Simulation summary

| crystal | system | functional | remark | second-order elastic constant C11 [GPa] | second-order elastic constant C22 [GPa] | second-order elastic constant C33 [GPa] | second-order elastic constant C23 [GPa] | second-order elastic constant C13 [GPa] | second-order elastic constant C12 [GPa] |
|---|---|---|---|---|---|---|---|---|---|
| Pca2₁ HfO2 with 6.25% La on cation sites, compensated by vacancies on 1.56% of O sites | (001) film at +2% biaxial strain, one quasi-random Hf30La2O63 cell, single domain, axis 1 the long one and 3 along the polarization as counted from fluorite | r²SCAN | not checked against measurements | 145 | 334 | 334 | 96 | 35 | 38 |